First-principles data

* TaSnSe4 (space group C2/m), ultrathin sheet, 2 layers: DFT (LDA) N(E) within ~0.2 eV of EF 0.425 states/eV per atom
* CrRu3(100) (space group Imm2), 8.0 Å film: HISS N(E) within ~0.2 eV of EF 0.654 states/eV per atom
* TaMn2Ge(110) (space group Fm-3m), 4.2 Å film: r²SCAN+rVV10 N(E) within ~0.2 eV of EF 0.597 states/eV per atom, degree of spin polarisation around EF 3.32 %, highest spin moment of any atom 3.343 Bohr magnetons
* RhAu4, (101) slab, about 10 Å thick ({531} on the underlying cubic axes), with Ag for the outermost Au: DFT-HSE06 (remark: doubtful) N(E) within ~0.2 eV of EF 0.344 states/eV per atom
* Mg5In4Al (space group P4/mmm), (110) surface, 9.0 Å film: MS-PBEl N(E) within ~0.2 eV of EF 0.427 states/eV per atom
* MnAsSe(001) (space group P2_1/c), 10.7 Å film: DFT-PBEsol N(E) within ~0.2 eV of EF 0.498 states/eV per atom, degree of spin polarisation around EF -35.94 %, highest spin moment of any atom 2.434 Bohr magnetons
* Ca2RhZn3(10-10) (space group P6_3/mmc), 13.8 Å film: DFT (LDA) N(E) within ~0.2 eV of EF 0.558 states/eV per atom
* Hf2AgCu(110) (space group P4mm), 7.0 Å film: DFT-PBEsol N(E) within ~0.2 eV of EF 0.779 states/eV per atom
* TiPdAl(10-10) (space group P6_3/mmc), 11.5 Å film: DFT-PBEsol N(E) within ~0.2 eV of EF 0.929 states/eV per atom
* MgCo4Sn6(001) (space group I-42m), 14.0 Å film: N12 N(E) within ~0.2 eV of EF 0.574 states/eV per atom
* Ag3Al(100) (space group C2/m), 10.0 Å film: DFT-r2SCAN N(E) within ~0.2 eV of EF 0.282 states/eV per atom
* InNiSb (space group F-43m), (110) surface, 8.7 Å film: DFT-PBEsol N(E) within ~0.2 eV of EF 0.356 states/eV per atom